Simulation summary

Q: What does PBEsol at r²SCAN's lattice give for the C_i defect in zinc-blende Si0.5Ge0.5 (an ordered alloy, charge 0, C2v symmetry)?
A: The average C–Si bond length (2 bonds of the defect C, 64-site supercell, single k-point) is 1.792 angstrom.